| Formula | Symmetry | System | Method | Result | experiment |
|---|---|---|---|---|---|
| AlInN2 | P3m1 | S substituting for N (site 2 of 6), 1 in 24 | SevenNet-l3i5+D3(BJ) (machine-learned potential) | substitution energy -0.17 eV | - |
| ordered In₀.₆Ga₀.₄P | I-4m2 | - | GGA-PBE | hole mass (harmonic mean over directions) 0.133 m_e; shear modulus (Hill average) 37.11 GPa; Young's modulus (Hill average) 93.57 GPa; elastic constant C11 121.0 GPa; elastic constant C12 24.81 GPa; elastic constant C13 48.51 GPa | - |
| theta-Al₂Cu | - | (101) surface plane, film 5.6 angstroms in thickness | r²SCAN | computed band gap 0.00 eV | bulk Al2Cu (Al2Cu type, I4/mcm): band gap = 0 eV (a metal, no gap) |
| ordered Cs₀.₅Rb₀.₅H | R-3m | (11-20) surface plane, film 6.4 angstroms in thickness | GGA-PBEsol | ionization energy 2.89 eV | - |
| ordered Sn₀.₂Ge₀.₈ | Cm | P dopant on a Sn site (site 1 of 2), substitution level 1/6 | PBE+D3(BJ) | computed gap between filled and empty levels 0.000 eV | - |
| CoNiSi₄ | P4/mmm | Ge dopant on a Si site, 25% Ge-doped | SCAN | density of states within about 0.4 eV of the Fermi level 0.196 states/eV per atom | - |
| delafossite copper indium oxide | - | (11-20) surface plane, film 6.7 angstroms in thickness | HSE | ionization energy 5.40 eV | - |
| cesium cobalt trichloride | P6₃/mmc | - | optB88-vdW | magnetic moment 0.60 μB per atom | - |